We ran PBEsol+DMFT at 600 K with no U on the anions on triclinic Fe9O10 (#2) (remark: with a gap that is probably too wide) and found that its photon energy at which an insulator's absorption reaches 5 per μm by DMFT is 3.5 eV, its absorption coefficient at 633 nm by DMFT is 0.0 per μm, its reflectance at 633 nm by DMFT is 12 % and its solar absorptance of a 200 nm film by DMFT is 4.9 %. We ran AMSET without the carriers' screening of phonons (r²SCAN's bands fitted to HSE06's, with spin-orbit coupling) on PSe2 (P21) and found that its share of polar phonons in the pure crystal's scattering of electrons at 600 K is 88 %, its ratio of the best axis's peak power factor with electrons at 600 K by AMSET to the worst axis's at that doping is 19.1, its peak power factor with electrons at 600 K by AMSET along the best axis is 49.6 μW/(cm K²), its conductivity with 10¹⁹ electrons per cm³ at 600 K by AMSET is 27 S/cm and its mobility with 10¹⁹ electrons per cm³ at 600 K by AMSET is 17 cm²/(V s).